rev-vdW-DF2 predicts that a layer of atomic N on the Si-terminated C54-TiSi2(111) surface (axes a < b < c, 4.4 N atoms/nm²) (remark: this method missed its lab check on pure metals; the clean surface is partly reconstructed) has a mean adsorption energy per N atom (N taken from gaseous NH3 minus 3/2 H2, negative if exothermic) of -0.57 eV.
BEEF-vdW on rescaled rev-vdW-DF2 geometries gives a layer of atomic N on the Ru(0001) surface (5.2 N atoms/nm²) (remark: the same calculation in rev-vdW-DF2 missed its lab check on pure metals) a mean adsorption energy per N atom (N taken from gaseous NH3 minus 3/2 H2, negative if exothermic) of 0.08 eV.
rev-vdW-DF2 gives a layer of atomic N on the Ni/Si-terminated NiSi(111) surface (axes b < a < c, 10.4 N atoms/nm²) (remark: this method missed its lab check on pure metals) a mean adsorption energy per N atom (N taken from gaseous NH3 minus 3/2 H2, negative if exothermic) of 0.19 eV.
BEEF-vdW on rescaled rev-vdW-DF2 geometries gives a layer of atomic N on the Pt(111) surface (4.2 N atoms/nm²) (remark: the same calculation in rev-vdW-DF2 missed its lab check on pure metals; metastable, as a structure with two adatoms bonded lies lower) a mean adsorption energy per N atom (N taken from gaseous NH3 minus 3/2 H2, negative if exothermic) of 1.38 eV.